Computed values

- monoclinic AlGaIn2O8Zn2 (C2/m): PBE+D3 (remark: doubtful: it includes the strain energy of another functional's geometry) ΔH$_{mix}$ relative to Zn$_2$GaAl$_3$O$_8$ (R$\bar{3}$m) and Zn$_2$GaIn$_3$O$_8$ (R$\bar{3}$m) 35.25 meV/atom